Computed values

According to r2SCAN+U, with HSE06's ε∞, Mn2 O8 V3 in C2/m, no. 12 has a static k value of 26.6.
According to r2SCANh, Ge1 O5 Sn1 Sr1 in C2/c, no. 15 has a static k value of 10.9.
At the r2SCAN+U level, La2 O9 W2 in P21/c, no. 14 shows a static k value of 27.9.
According to r2SCAN+rVV10, Hg1 Te4 Zn3 in Pmn21, no. 31 has a static k value of 11.9.
According to r2SCANh, Ge1 Mg2 N4 Sn1 in Pmn21, no. 31 has a static k value of 8.8.
According to r2SCANh, InVO4 in Cmcm has a static k value of 8.7.
According to r2SCAN, with HSE06's ε∞, Gd3GaS6 in Cmc21 has a static k value of 12.9.
According to r2SCANh, orthorhombic Nd2TiO5 has a static k value of 16.2.